First-principles data

all-amorphous HfO2-on-InGa3Zn2O8 stack, O atom (bonded to 2 Ga at 1.94 to 2.15 Å, 1 Zn at 1.98 Å and 1 In at 2.21 Å; 2.3 Å from the defect's centre; 4.7 Å into the amorphous InGa3Zn2O8 from the interface) at an O vacancy (charge +2; 4.1 Å into the amorphous InGa3Zn2O8 from the interface) in a stack by PBEsol ΔSCF on HSE06 geometries (remark: atoms' shifts narrowly missed their lab check; one small model of the interface; includes a wider rearrangement of the stack; atoms move off their sites) => O 1s XPS peak shift toward higher binding energy from the average position inside the amorphous InGa3Zn2O8 before the defect is introduced 1.16 eV, ΔE_init(O 1s) relative to the mean binding energy inside defect-free a-InGa3Zn2O8 1.39 eV, final-state term in ΔE_B(O 1s), taking the interior mean of the defect-free amorphous InGa3Zn2O8 as zero -0.23 eV
In-Ga-Zn oxide (amorphous, 2:1:1 metal atomic ratio), O atom (neighbours Zn at 2.03 Å (which has 4 O), Zn at 2.03 Å (4 O), In at 2.13 Å (6 O), In at 2.25 Å (6 O)), pristine structure from quench run 4 by LAK ΔSCF on r2SCAN geometries (remark: not checked against measurements; a learned potential made the glass) => E_B(O 1s) − ⟨E_B(O 1s, defect-free film)⟩ -0.29 eV
SiO2 on Si(001) under 1.5% biaxial tension, O atom (bonded to 2 Si at 1.61 to 1.68 Å with an angle of 131°; 3.1 Å from the defect's centre; 1.4 Å into the amorphous SiO2 from the interface) at a Si dangling bond (backed by three Si, a centre of the Pb family) (charge -1; 0.7 Å into the Si from the interface) in a stack by HSE06 ΔSCF (remark: atoms' shifts narrowly missed their lab check; one small model of the interface) => O 1s XPS peak shift toward higher binding energy from the average position inside the amorphous SiO2 before the defect is introduced -1.58 eV
half-monolayer (2×1) phase of O in triply coordinated sites on Mo(110), O atom (bonded to C, and to 2 Mo of the surface) of intact adsorbed acetic acid, areal coverage of 0.89 per square nanometer by RPBE ΔSCF on r2SCAN+rVV10 geometries (remark: not checked against measurements) => ΔBE(O 1s) vs. O bonded to C in AcOH(g) (adsorbate-free surface work function Φ added) -0.38 eV
melt-quenched amorphous InGaZnO4 (quench rate 3 K/ps), O atom (neighbours Ga at 1.87 Å (which has 5 O), In at 2.10 Å (5 O), In at 2.12 Å (4 O); 2.5 Å from the defect) at an O vacancy holding two H (charge 0; as two H on metals; the missing O was bonded to 3 In and 1 Zn; nearest metals Zn at 1.9 Å, In at 2.2 Å, In at 2.2 Å, In at 2.3 Å and Ga at 3.1 Å) by r2SCAN ΔSCF (remark: not checked against measurements; a learned potential made the glass) => E_B(O 1s) − ⟨E_B(O 1s, defect-free film)⟩ -0.21 eV
all-amorphous SiO2-on-InGaZnO4 stack, O atom (bonded to 2 Si at 1.59 to 1.63 Å with an angle of 158°; 2.9 Å from the defect's centre; 1.8 Å into the amorphous SiO2 from the interface) at an O vacancy with added Cl (charge +1; 0.6 Å into the amorphous InGaZnO4 from the interface) in a stack by r2SCAN ΔSCF on HSE06 geometries (remark: atoms' shifts narrowly missed their lab check; one small model of the interface; includes a wider rearrangement of the stack; includes this model's interface dipole) => O 1s XPS peak shift toward higher binding energy from the average position inside the amorphous InGaZnO4 before the defect is introduced 1.93 eV
Al2O3 on In-terminated InAs(001), O atom (bonded to 3 Al at 1.78 to 1.82 Å; 1.4 Å into the amorphous Al2O3 from the interface) in a stack by PBEsol ΔSCF on HSE06 geometries (remark: atoms' shifts narrowly missed their lab check; one small model of the interface) => O 1s chemical shift from the average binding energy in the bulk-like region of the amorphous Al2O3 0.09 eV, initial-state ΔBE(O 1s) vs. mean line in the a-Al2O3 interior 0.34 eV, total minus initial-state O 1s core-level shift (both relative to the mean line inside the amorphous Al2O3) -0.25 eV
4H-SiC (P63mc), interstitial O, 4H polytype, charge -2, atom: O with 4 Si at 1.77 to 1.79 Å and 2 C at 2.31 Å, part of the defect by HSE06 ΔSCF on r2SCAN geometries (remark: such values missed their lab check) => O 1s core-level binding energy shift relative to substitutional O on the C site in charge state +2 -4.64 eV
clean C54-TiSi2(001) slab, O atom (bonded to N, and to Ti of the surface) of intact adsorbed N2O, areal coverage of 0.64 per square nanometer by r2SCAN ΔSCF on r2SCAN+rVV10 geometries (remark: not checked against measurements; the thin slab distorts; the surface is metastable, as it has a lower form; at best metastable, as a reacted form is lower) => ΔBE(O 1s) vs. O bonded to N in N2O(g) (adsorbate-free surface work function Φ added) -6.97 eV, initial-state contribution to the O 1s core-level shift relative to O bonded to N in gas-phase N2O, with the work function of the adsorbate-free surface added -2.32 eV, final-state relaxation contribution to the O 1s chemical shift from oxygen bonded to nitrogen in the free N2O molecule, vacuum-referenced by adding the adsorbate-free surface's work function -4.65 eV
dried non-crystalline SiO2 with strained, surface-exposed Si and free OH at an areal density of 1.4 nm⁻², O atom (bonded to H and C; donating an H bond to O) of intact adsorbed CF3COOH, areal coverage of 0.69 per square nanometer by r2SCAN ΔSCF on r2SCAN+rVV10 geometries (remark: not checked against measurements; one small patch, and a learned potential made the glass; the surface is metastable, as it has a lower form; at best metastable, as a reacted form is lower; less sure, as electrons probably drifted into a level that the hole pulls down) => binding-energy shift ΔE_b of the O 1s photoemission peak, taking O attached to both H and C in gas-phase CF3COOH as zero -0.25 eV, final-state (screening) part of the O 1s shift (relative to O bonded to H and C in gaseous CF3COOH) -1.40 eV
Ru(0001), with a quarter layer of O in hcp hollows (2×2), O atom (bonded to H and C, and to Ru of the surface; donating an H bond to O) of intact adsorbed EtOH, coverage 0.99 per nm² by PBEsol ΔSCF on r2SCAN+rVV10 geometries (remark: not checked against measurements) => core-level O 1s binding-energy shift (relative to O bonded to H and C in gaseous EtOH, after adding the adsorbate-free surface's work function) -0.46 eV
orthorhombic-phase Hf0.5Zr0.5O2 with TiN(111) top and bottom electrodes and 5.6 O atoms added per nm², O atom (bonded to 2 Zr at 2.05 to 2.10 Å and 1 Hf at 2.10 Å; 2.9 Å from the defect's centre; 3.6 Å into the orthorhombic Hf0.5Zr0.5O2 from the electrode's outer plane that the polarization points away from) at an O vacancy (1.3 Å outside the electrode's outer plane that the polarization points away from) in a stack by r2SCAN ΔSCF (remark: atoms' shifts narrowly missed their lab check; one small model of the interface; the oxide has a head-to-head domain wall; the shift's zero is unsure by a few tenths of an eV) => core-level O 1s binding-energy shift (relative to the mean line 3 to 5.5 Å from the metal in the orthorhombic Hf0.5Zr0.5O2 without the defect) -0.49 eV